Computed values

ZnGaInO4 in R3m, +2% equibiaxial strain in (0001), other strain components zero by optPBE-vdW → calculated energy gap 1.0 eV; vs measured: unstrained ZnGaInO4 (R-3m): band gap 3.5 eV (single crystal)
Al4AsBi3 in Pmm2 by DFT-HSE06 → V/N 29 Å3/atom